Simulation summary

Q: What does r2SCAN give for CsLuAu2Sb2 in P6_3/mmc (face: (0 0 1), rich: Sb)?
A: The γ_(001) (most stable termination, Sb-rich limit) is 0.29 J/m2.